DFT results

In7P5As2 in R3m, +0.5% biaxial strain in the (0001) plane / SevenNet-0 (machine-learned potential) / strain energy: 0.463 meV per atom / mean in-plane normal stress in the tension-positive convention: 0.536 GPa
SSeTeZn₃ in Cm, under uniaxial strain of -1.6% in the [010] direction / MACE-MPA-0 (machine-learned potential) / strain energy: 1.327 meV per atom / longitudinal stress in uniaxial tension (+) or compression (−): -1.101 GPa
Mg₃O₄Zn in P4/mmm, under uniaxial strain of -4.5% in the [001] direction / revPBE+D3(BJ) / strain energy: 21.06 meV per atom / longitudinal stress in uniaxial tension (+) or compression (−): -16.56 GPa
GeSi₃ in Cmcm, uniaxial strain ∥ [001]: +4.5%, transverse dimensions constant / r²SCAN / strain energy: 22.61 meV per atom / longitudinal stress in uniaxial tension (+) or compression (−): 7.553 GPa
CaF₄Pb in R-3m, +2% (0001) biaxial strain / WC / strain energy: 4.215 meV per atom / mean in-plane normal stress in the tension-positive convention: 2.242 GPa
Mg2GeO4 in Fd-3m, +2% biaxial strain in the (110) plane, other dimensions held / rigid-ion Morse (force field) / strain energy: 9.809 meV per atom / mean in-plane normal stress in the tension-positive convention: 7.187 GPa
Cd₃PbSe₄ in Cm, -2.4% (100) biaxial strain / PET-OMat-S+D3(BJ) (machine-learned potential) / strain energy: 6.341 meV per atom / mean in-plane normal stress in the tension-positive convention: -1.236 GPa
C₃GeSi₄ in P6₃mc, under uniaxial strain of -3% in the [0001] direction / PBEsol / strain energy: 14.80 meV per atom / longitudinal stress in uniaxial tension (+) or compression (−): -12.53 GPa
NbO₈TaV₂ in C2/m, under uniaxial strain of -3% in the [100] direction / MACE-MPA-0 (machine-learned potential) / strain energy: 3.756 meV per atom / longitudinal stress in uniaxial tension (+) or compression (−): -3.365 GPa
Zn5S3SeTe in Imm2, -1.5% biaxial strain in the (001) plane / Stillinger-Weber (force field) / strain energy: 3.935 meV per atom / mean in-plane normal stress in the tension-positive convention: -1.884 GPa
As₄In₅P in I-4, +2% (001) biaxial strain, out-of-plane dimension fixed / r2SCAN+D3(BJ)-ATM / strain energy: 8.965 meV per atom / mean in-plane normal stress in the tension-positive convention: 2.490 GPa
zinc-blende ZnS in F-43m, +3% biaxial strain in the (001) plane, other dimensions held / Stillinger-Weber (force field) / strain energy: 16.67 meV per atom / mean in-plane normal stress in the tension-positive convention: 4.354 GPa
AlInSb₂ in R3m, uniaxial strain ∥ [0001]: -3%, transverse dimensions constant / PBE / strain energy: 8.105 meV per atom / longitudinal stress in uniaxial tension (+) or compression (−): -2.636 GPa
TiSn3S4Se4 in P3m1, +0.75% biaxial strain in the (0001) plane / PBE+D3(BJ) / strain energy: 1.020 meV per atom / mean in-plane normal stress in the tension-positive convention: 0.989 GPa
Au₂Ca₃Hg₂Sr₃ in Amm2, +1% (001) biaxial strain / PBEsol / strain energy: 1.092 meV per atom / mean in-plane normal stress in the tension-positive convention: 0.593 GPa
BaO₈P₂Sn in C2/m, under uniaxial strain of -4.5% in the [010] direction / PBE / strain energy: 14.25 meV per atom / longitudinal stress in uniaxial tension (+) or compression (−): -6.765 GPa
Ge₂N₈Si₃Sn in Pm, under uniaxial strain of +2% in the [010] direction / PBE / strain energy: 5.244 meV per atom / longitudinal stress in uniaxial tension (+) or compression (−): 6.956 GPa
HfTe5, sheet, -1.5% biaxial strain in its plane / r²SCAN (remark: doubtful) / strain energy: 4.720 meV per atom
Cd2SeTe in R-3m, +4.5% shear strain between [1-100] and [0001] / PET-MAD-S 1.6 (machine-learned potential) / strain energy: 4.905 meV per atom / shear stress: 1.371 GPa
NaBiO2 in R-3m, +4.5% biaxial strain in the (10-10) plane, other dimensions held / SevenNet-0+D3(BJ) (machine-learned potential) / strain energy: 25.84 meV per atom / mean in-plane normal stress in the tension-positive convention: 5.653 GPa
zinc-blende GeSi, -1.5% (001) biaxial strain / r²SCAN / strain energy: 5.263 meV per atom / mean in-plane normal stress in the tension-positive convention: -2.557 GPa
CaO₃Zr in P3m1, -1% (0001) biaxial strain / PBE / strain energy: 2.562 meV per atom / mean in-plane normal stress in the tension-positive convention: -3.237 GPa
Hf₂Se₆Ta, two-dimensional structure, strained +3.2% along both in-plane axes / MACE-MPA-0 (machine-learned potential) / strain energy: 16.83 meV per atom / average in-plane stress (tensile positive): 2.036 N/m
VPt3 in Pm-3m, -1.5% biaxial strain in the (111) plane / MEAM (force field) / strain energy: 9.134 meV per atom / mean in-plane normal stress in the tension-positive convention: -7.112 GPa
NbW2Mo3 in C2/m, -1.6% biaxial strain in the (010) plane / PET-MAD-S 1.6 (machine-learned potential) / strain energy: 8.839 meV per atom / mean in-plane normal stress in the tension-positive convention: -5.627 GPa
LiSb₂ in Cmcm, +1.5% (100) biaxial strain, out-of-plane dimension fixed / PET-OMat-S (machine-learned potential) / strain energy: 2.735 meV per atom / mean in-plane normal stress in the tension-positive convention: 1.119 GPa
GaInO₃ in R32, +1% (0001) biaxial strain / PBEsol / strain energy: 2.409 meV per atom / mean in-plane normal stress in the tension-positive convention: 3.664 GPa
HfN₃Zr₂ in C2/m, under uniaxial strain of -1% in the [001] direction / SevenNet-0 (machine-learned potential) / strain energy: 0.888 meV per atom / longitudinal stress in uniaxial tension (+) or compression (−): -2.338 GPa
B2 ClCs, +0.5% (001) biaxial strain / LDA / strain energy: 0.222 meV per atom / mean in-plane normal stress in the tension-positive convention: 0.246 GPa
CdO₂Zn in Cm, -3% (001) biaxial strain, out-of-plane dimension fixed / PBE (remark: doubtful) / strain energy: 20.09 meV per atom
O₈Ti₃Zr in P1, +0.5% (001) biaxial strain / rigid-ion Morse (force field) (remark: doubtful) / strain energy: 0.454 meV per atom / mean in-plane normal stress in the tension-positive convention: 1.242 GPa
MoW in Imma, under uniaxial strain of +2.4% in the [010] direction / EAM (force field) / strain energy: 9.993 meV per atom / longitudinal stress in uniaxial tension (+) or compression (−): 8.455 GPa